Computed values

formula  space group  system  functional  remark  result
ZnInGaO4  R3m  Be on Zn's site  DD-RSH-CAM  this charge state isn't settled  shortest Be–O bond length, q = +4 1.55 angstrom; Be off-site displacement, q = +4 0.97 angstrom; shortest Be–O bond length, q = +3 1.60 angstrom; Be off-site displacement, q = +3 0.73 angstrom; shortest Be–O bond length, q = 0 1.74 angstrom; Be off-site displacement, q = 0 0.05 angstrom
a Ge dangling bond (backed by two O and one Ge) with added H near the interface of GeO2 on Ge(001) (model 2)  -  1.2 Å into the amorphous GeO2 from interface 1  r2SCAN  one site in one model; a lower structure may be missing; not checked against measurements  detachment energy of hydrogen as a free atom, with the charge state staying at 0 3.24 eV; binding energy E_b with respect to a free H atom (E_F at the Ge VBM, E_b > 0 if bound) 2.93 eV; binding energy E_b with respect to a free H atom (E_F at Ge mid-gap, E_b > 0 if bound) 3.06 eV; energy gained on binding a free hydrogen atom when the Fermi level lies at the conduction band minimum of germanium 3.11 eV
elementary step CH3CHCH* + * → CH2CHCH* + H* on Cu(111)  -  -  RPBE//rev-vdW-DF2  not checked against measurements  reaction energy E_rxn, non-interacting separate adsorbates 0.77 eV
gas-phase dissociation AlMe(SiH3) → AlMe + SiH3  -  -  r2SCAN-D4//ωB97X-D3(BJ)  not checked against measurements  BDE(0 K) 1.63 eV
Rh_5 supported on β-Si3N4 (10-10) with 4.5 NH2 per nm² and 4.5 NH per nm²  -  lowest-lying isomer found, unreacted with the support  rev-vdW-DF2  the same calculation in r2SCAN+rVV10 missed its lab check; may include a change of the surface itself; an atom lies within the surface  formation energy per atom relative to the bulk metal 2.25 eV; E_b/n relative to isolated gas-phase atoms (positive = bound) 3.86 eV; dissociation energy into adsorbed 3-atom and 2-atom clusters 3.62 eV
dissociative electron attachment to gas-phase TiH3(SH) yielding H⁻ and TiH2(SH)  -  -  PBE0-D3(BJ)//ωB97X-D3(BJ)  not checked against measurements  minimum energy thermochemically required for the reaction at 0 K 1.60 eV
BuPO3H2 adsorbed on amorphous SiO2 with 4.1 Si-CH3 per nm²  -  0.69 intact molecules per nm²  r2SCAN+rVV10  one small patch, and a learned potential made the glass  net charge of the adsorbed species by Bader partitioning -0.03 e; change in vacuum level on adsorption 0.01 eV
atomic F adsorbed on N-terminated ε-TaN(10-11)  -  -  RPBE//rev-vdW-DF2  the same calculation in rev-vdW-DF2 missed its lab check on binding energies  harmonic Gibbs free energy of adsorption at 10 Pa and 200 °C -4.83 eV; harmonic Gibbs free energy of adsorption at 10 Pa and 300 °C -4.63 eV; harmonic Gibbs free energy of adsorption at 10 Pa and 400 °C -4.42 eV